NaTlS2 (R-3m) was studied in r2SCAN, where its heat of formation equals -0.69 eV/atom.
CaSc4Al5 (P4/mmm) was studied in r2SCAN, where its heat of formation equals -0.41 eV/atom.
Ti4AuZnN2 (P-6m2) was studied in r2SCAN, where its heat of formation equals -1.18 eV/atom.
Within r2SCAN, Ti3VRh2 (P4/mmm) is found to have a heat of formation of -0.60 eV/atom.
Within r2SCAN+rVV10, BaAg2AsTe4 (I222) is found to have a heat of formation of -0.48 eV/atom.
Rb4DyHo3Se8 (R-3m) was studied in r2SCAN+rVV10, where its heat of formation equals -2.04 eV/atom.
Within r2SCAN+rVV10, CsTbSe4 (P4/nbm) is found to have a heat of formation of -1.39 eV/atom.
Ti11Ir4Zn9 (Cmmm) was studied in r2SCAN, where its heat of formation equals -0.48 eV/atom.
Na2DyBiSe4 (P2/m) was studied in r2SCAN+rVV10, where its heat of formation equals -1.42 eV/atom.
Within r2SCAN, Pt2AuTe3 (P-3m1) is found to have a heat of formation of -0.29 eV/atom.
Within r2SCAN+rVV10, Ag6ReBr12 (R-3) is found to have a heat of formation of -0.38 eV/atom.
Within r2SCAN+rVV10, Sr2GeSe2S2 (P21/m) is found to have a heat of formation of -1.59 eV/atom.